Crystal	Symmetry	Functional	Electron mass (along a) [m_e]	Electron mass (along b) [m_e]
In2NbCl4F2	C2/m	r2SCAN+rVV10	12	21